Computed values

| compound | symmetry | method | result |
|---|---|---|---|
| monoclinic Zr-Pt-Zn compound ZrPtZn11 | #12 | DFT-r2SCAN | plasma energy 4.79 eV; root mean square (RMS) electron velocity on the Fermi surface 6.89 ×10⁵ m/s; electrical resistivity times electron MFP 15.8 ×10⁻¹⁶ Ω m²; lowest Drude plasma frequency 4.17 eV; largest principal plasma frequency 5.60 eV; figure of merit ρλ along the optimal transport axis 12.1 ×10⁻¹⁶ Ω m² |
| tetragonal Mn-Ni compound Mn2Ni | #141 | DFT-r2SCAN | plasma energy 3.15 eV; root mean square (RMS) electron velocity on the Fermi surface 2.97 ×10⁵ m/s; electrical resistivity times electron MFP 16.9 ×10⁻¹⁶ Ω m²; lowest Drude plasma frequency 1.91 eV; largest principal plasma frequency 3.62 eV; figure of merit ρλ along the optimal transport axis 12.8 ×10⁻¹⁶ Ω m² |
| half-Heusler NiZnSb | - | DFT-r2SCAN | plasma energy 6.82 eV; root mean square (RMS) electron velocity on the Fermi surface 9.14 ×10⁵ m/s; electrical resistivity times electron MFP 9.82 ×10⁻¹⁶ Ω m² |
| La2RuGe2 | C2/m | DFT-r2SCAN | plasma energy 1.95 eV; root mean square (RMS) electron velocity on the Fermi surface 2.36 ×10⁵ m/s; electrical resistivity times electron MFP 33.4 ×10⁻¹⁶ Ω m²; lowest Drude plasma frequency 1.77 eV; largest principal plasma frequency 2.16 eV; figure of merit ρλ along the optimal transport axis 27.0 ×10⁻¹⁶ Ω m² |
| orthorhombic Sc-Zn compound Sc2Zn7 | #63 | DFT-r2SCAN | plasma energy 3.02 eV; root mean square (RMS) electron velocity on the Fermi surface 4.02 ×10⁵ m/s; electrical resistivity times electron MFP 24.2 ×10⁻¹⁶ Ω m²; lowest Drude plasma frequency 2.85 eV; largest principal plasma frequency 3.20 eV; figure of merit ρλ along the optimal transport axis 20.7 ×10⁻¹⁶ Ω m² |
| hexagonal Sc-Mg-Zr compound Sc2Mg6Zr | #191 | DFT-r2SCAN | plasma energy 4.21 eV; root mean square (RMS) electron velocity on the Fermi surface 4.28 ×10⁵ m/s; electrical resistivity times electron MFP 12.9 ×10⁻¹⁶ Ω m²; lowest Drude plasma frequency 3.36 eV; largest principal plasma frequency 5.52 eV; figure of merit ρλ along the optimal transport axis 7.26 ×10⁻¹⁶ Ω m² |
| monoclinic silver tin telluride (AgSn5Te6) | #12 | r²SCAN+rVV10 | plasma energy 2.95 eV; root mean square (RMS) electron velocity on the Fermi surface 4.90 ×10⁵ m/s; electrical resistivity times electron MFP 30.1 ×10⁻¹⁶ Ω m²; lowest Drude plasma frequency 2.79 eV; largest principal plasma frequency 3.20 eV; figure of merit ρλ along the optimal transport axis 25.5 ×10⁻¹⁶ Ω m² |
| tetragonal hafnium iron phosphide (HfFe4P2) | #136 | DFT-r2SCAN | plasma energy 3.26 eV; root mean square (RMS) electron velocity on the Fermi surface 3.05 ×10⁵ m/s; electrical resistivity times electron MFP 16.4 ×10⁻¹⁶ Ω m²; lowest Drude plasma frequency 2.97 eV; largest principal plasma frequency 3.77 eV; figure of merit ρλ along the optimal transport axis 13.0 ×10⁻¹⁶ Ω m² |
| ScHfN2 | P63/mmc | DFT-r2SCAN | plasma energy 4.85 eV; root mean square (RMS) electron velocity on the Fermi surface 6.24 ×10⁵ m/s; electrical resistivity times electron MFP 13.4 ×10⁻¹⁶ Ω m²; lowest Drude plasma frequency 4.19 eV; largest principal plasma frequency 5.97 eV; figure of merit ρλ along the optimal transport axis 9.22 ×10⁻¹⁶ Ω m² |
| tetragonal La-Au-Ga-Al compound LaAu2GaAl4 | #129 | DFT-r2SCAN | plasma energy 4.66 eV; root mean square (RMS) electron velocity on the Fermi surface 8.56 ×10⁵ m/s; electrical resistivity times electron MFP 20.9 ×10⁻¹⁶ Ω m²; lowest Drude plasma frequency 2.95 eV; largest principal plasma frequency 5.31 eV; figure of merit ρλ along the optimal transport axis 16.6 ×10⁻¹⁶ Ω m² |
| orthorhombic Ba-Sn compound BaSn4 | #63 | DFT-r2SCAN | plasma energy 4.97 eV; root mean square (RMS) electron velocity on the Fermi surface 7.64 ×10⁵ m/s; electrical resistivity times electron MFP 16.5 ×10⁻¹⁶ Ω m²; lowest Drude plasma frequency 4.56 eV; largest principal plasma frequency 5.62 eV; figure of merit ρλ along the optimal transport axis 13.8 ×10⁻¹⁶ Ω m² |
| orthorhombic Sc-Au-Al compound ScAuAl | #62 | DFT-r2SCAN | plasma energy 3.62 eV; root mean square (RMS) electron velocity on the Fermi surface 4.21 ×10⁵ m/s; electrical resistivity times electron MFP 17.4 ×10⁻¹⁶ Ω m²; lowest Drude plasma frequency 2.92 eV; largest principal plasma frequency 4.42 eV; figure of merit ρλ along the optimal transport axis 11.8 ×10⁻¹⁶ Ω m² |
| monoclinic niobium oxide (Nb6O) | #12 | DFT-r2SCAN | plasma energy 3.76 eV; root mean square (RMS) electron velocity on the Fermi surface 3.78 ×10⁵ m/s; electrical resistivity times electron MFP 14.5 ×10⁻¹⁶ Ω m²; lowest Drude plasma frequency 3.20 eV; largest principal plasma frequency 4.49 eV; figure of merit ρλ along the optimal transport axis 10.4 ×10⁻¹⁶ Ω m² |
| tetragonal La-Zn-Al compound La12ZnAl3 | #123 | DFT-r2SCAN | plasma energy 3.46 eV; root mean square (RMS) electron velocity on the Fermi surface 3.33 ×10⁵ m/s; electrical resistivity times electron MFP 15.3 ×10⁻¹⁶ Ω m²; lowest Drude plasma frequency 3.30 eV; largest principal plasma frequency 3.54 eV; figure of merit ρλ along the optimal transport axis 14.4 ×10⁻¹⁶ Ω m² |
| Sc6AgAu5 | Cmmm | DFT-r2SCAN | plasma energy 4.44 eV; root mean square (RMS) electron velocity on the Fermi surface 4.90 ×10⁵ m/s; electrical resistivity times electron MFP 13.0 ×10⁻¹⁶ Ω m²; lowest Drude plasma frequency 4.07 eV; largest principal plasma frequency 4.94 eV; figure of merit ρλ along the optimal transport axis 11.2 ×10⁻¹⁶ Ω m² |
| hexagonal V3SiC2 | #194 | DFT-r2SCAN | plasma energy 4.22 eV; root mean square (RMS) electron velocity on the Fermi surface 3.33 ×10⁵ m/s; electrical resistivity times electron MFP 10.4 ×10⁻¹⁶ Ω m²; lowest Drude plasma frequency 2.72 eV; largest principal plasma frequency 4.80 eV; figure of merit ρλ along the optimal transport axis 8.44 ×10⁻¹⁶ Ω m² |
| tetragonal Ag-Au-In compound Ag3Au4In | #139 | DFT-r2SCAN | plasma energy 7.30 eV; root mean square (RMS) electron velocity on the Fermi surface 12.1 ×10⁵ m/s; electrical resistivity times electron MFP 11.7 ×10⁻¹⁶ Ω m²; lowest Drude plasma frequency 6.32 eV; largest principal plasma frequency 7.75 eV; figure of merit ρλ along the optimal transport axis 10.4 ×10⁻¹⁶ Ω m² |
| LaYRhPd | F-43m | DFT-r2SCAN | plasma energy 5.24 eV; root mean square (RMS) electron velocity on the Fermi surface 6.74 ×10⁵ m/s; electrical resistivity times electron MFP 12.2 ×10⁻¹⁶ Ω m² |
| orthorhombic Ca-Y-Rh-Zn compound CaYRh2Zn | #44 | DFT-r2SCAN | plasma energy 4.12 eV; root mean square (RMS) electron velocity on the Fermi surface 5.43 ×10⁵ m/s; electrical resistivity times electron MFP 16.4 ×10⁻¹⁶ Ω m²; lowest Drude plasma frequency 3.73 eV; largest principal plasma frequency 4.59 eV; figure of merit ρλ along the optimal transport axis 12.4 ×10⁻¹⁶ Ω m² |
| hexagonal lanthanum palladium indium germanide (La7Pd5In6Ge3) | #174 | DFT-r2SCAN | plasma energy 1.61 eV; root mean square (RMS) electron velocity on the Fermi surface 2.03 ×10⁵ m/s; electrical resistivity times electron MFP 43.2 ×10⁻¹⁶ Ω m²; lowest Drude plasma frequency 1.04 eV; largest principal plasma frequency 2.37 eV; figure of merit ρλ along the optimal transport axis 21.8 ×10⁻¹⁶ Ω m² |
| tetragonal Mn-Pt-Al compound Mn3Pt12Al | #123 | DFT-r2SCAN | plasma energy 4.55 eV; root mean square (RMS) electron velocity on the Fermi surface 3.94 ×10⁵ m/s; electrical resistivity times electron MFP 10.4 ×10⁻¹⁶ Ω m²; lowest Drude plasma frequency 4.13 eV; largest principal plasma frequency 4.74 eV; figure of merit ρλ along the optimal transport axis 9.67 ×10⁻¹⁶ Ω m² |
| Ag9Ga2Sn | P4/mmm | DFT-r2SCAN | plasma energy 7.18 eV; root mean square (RMS) electron velocity on the Fermi surface 10.8 ×10⁵ m/s; electrical resistivity times electron MFP 10.7 ×10⁻¹⁶ Ω m²; lowest Drude plasma frequency 6.65 eV; largest principal plasma frequency 7.43 eV; figure of merit ρλ along the optimal transport axis 10.1 ×10⁻¹⁶ Ω m² |
| orthorhombic La-Mg-In compound La3Mg4In4 | #71 | DFT-r2SCAN | plasma energy 2.41 eV; root mean square (RMS) electron velocity on the Fermi surface 4.44 ×10⁵ m/s; electrical resistivity times electron MFP 40.2 ×10⁻¹⁶ Ω m²; lowest Drude plasma frequency 1.67 eV; largest principal plasma frequency 2.98 eV; figure of merit ρλ along the optimal transport axis 26.8 ×10⁻¹⁶ Ω m² |
| monoclinic Ba-Sr-Ca compound Ba2Sr3Ca2 | #12 | DFT-r2SCAN | plasma energy 1.50 eV; root mean square (RMS) electron velocity on the Fermi surface 3.09 ×10⁵ m/s; electrical resistivity times electron MFP 74.7 ×10⁻¹⁶ Ω m²; lowest Drude plasma frequency 1.30 eV; largest principal plasma frequency 1.64 eV; figure of merit ρλ along the optimal transport axis 62.5 ×10⁻¹⁶ Ω m² |